DFT results

Co(0001)/TiO2-terminated SrTiO3(001); r2SCAN+rVV10; interfacial distance 1.86 Å
Ca(001)/AlN(10−10); r2SCAN+rVV10; interfacial distance 1.84 Å
Ag(111) on ZnF2(100) (rutile structure); r2SCAN+rVV10; interfacial distance 2.30 Å
Pd(111)/GaN(11−20); r2SCAN+rVV10; interfacial distance 1.97 Å
Al(001)/tungsten carbide-type TaN(10−10); r2SCAN+rVV10; interfacial distance 1.90 Å
Fe(110) on MgSiN2(100) (β-NaFeO2 structure); r2SCAN+rVV10; interfacial distance 1.77 Å
Rh(001)/N-terminated Ta2N(0001); r2SCAN+rVV10; interfacial distance 1.55 Å
Cu(001)/CeO2(111); r2SCAN+rVV10; interfacial distance 1.66 Å
Ca(111)/Li3PO4(110); r2SCAN+rVV10; interfacial distance 2.19 Å
Fe(110) on CaO(001) (rock salt structure); r2SCAN+rVV10; interfacial distance 2.45 Å
RuAl(110)/CaO(110); r2SCAN+rVV10; interfacial distance 2.32 Å
Pt(111)/Sr-terminated SrHfO3(101); r2SCAN+rVV10; interfacial distance 2.48 Å